Task: estimate the r2SCAN+rVV10 result for an isolated sheet of 3R-MoS2 (space group R3m, #160) (3L) (remark: doubtful).
Answer: electron affinity (EA) 4.53 eV
Experiment gives MoS2 (P63/mmc) an electron affinity of 4 eV.

Task: estimate the PW91 result for LaAlO3 (100) (space group I4/mcm, #140) (8.1 Å thick layer).
Answer: electron affinity (EA) 2.34 eV

Q: What does HSE03 give for the (11-20) surface of CdZnS2 (space group P3m1) (7.9 Å film)?
A: The electron affinity (EA) is 3.58 eV.

Task: estimate the rev-vdW-DF2 result for an isolated sheet of HfPtS4 (space group P2/m, #10) (2L) (remark: doubtful: the cells may differ in a second way, such as a distortion that only some of them made, so their differences needn't come from the stated change).
Answer: electron affinity (EA) 5.36 eV

Task: estimate the DFT (PBEsol) result for AlGa2N3 (100) (space group Imm2, #44) (6.3 Å thick layer).
Answer: electron affinity (EA) 3.92 eV

Task: estimate the r2SCAN+D3(BJ) result for an isolated sheet of SnGeSe4 (space group P2/m, #10) (4L).
Answer: electron affinity (EA) 5.74 eV

Task: estimate the r2SCAN meta-GGA result for InGaTe5 (100) (space group I-4, #82) (15.9 Å thick layer).
Answer: electron affinity (EA) 4.32 eV

Task: estimate the DFT-LDA result for a sheet of TiS3 (space group P21/m) (1 layer).
Answer: electron affinity (EA) 5.41 eV

Q: What does r2SCAN+D4 give for Al2NP (11-20) (space group P3m1, #156) (12.2 Å thick layer)?
A: The electron affinity (EA) is 3.98 eV.

Task: estimate the HSE03 result for Bi2O2S (100) (space group I4/mmm, #139) (3.8 Å thick layer).
Answer: electron affinity (EA) 3.10 eV

Task: estimate the PBEsol+D3(BJ) result for an isolated sheet of 4H-SnS2 (1-layer).
Answer: electron affinity (EA) 5.30 eV
Experimentally, SnS2 (P-3m1) has an electron affinity of 4.16 eV (single crystal, 300 K, slight surface contamination, possible band bending, XPS and IPES).

Task: estimate the r2SCAN+D3(BJ) result for an isolated sheet of beta-H2CdO2 (3L).
Answer: electron affinity (EA) 2.04 eV

Task: estimate the TPSS result for an isolated sheet of Si3H (H → F in the outermost H layer).
Answer: electron affinity (EA) 5.67 eV

Q: What does HSE06@PBE give for an isolated sheet of Bi2Te2S (space group R3m, #160) (2L) (remark: doubtful)?
A: The electron affinity (EA) is 3.91 eV.

Q: What does HSEsol give for cuprite Cu2O (111) (4.9 Å thick layer)?
A: The electron affinity (EA) is 4.11 eV.
As measured, Cu2O (Pn-3m) has an electron affinity of 3.1 eV (approximate value).

Q: What does r2SCAN+rVV10 give for an isolated sheet of HfSn2S6 (space group R-3, #148) (2L)?
A: The electron affinity (EA) is 5.86 eV.